CF3COOH/Ge(100)-p(2×2), clean surface with buckled dimers, molecular adsorption, coverage 0.78 nm⁻² by r2SCAN+rVV10 → min. d(C–Ge), adsorbate C to surface Ge 2.07 Å, min. d(O–Ge), adsorbate O to surface Ge 1.89 Å, largest change in carbon-oxygen bond length on adsorption 0.185 Å, largest change in carbon-fluorine bond length on adsorption 0.023 Å, largest change in C-C bond length on adsorption -0.019 Å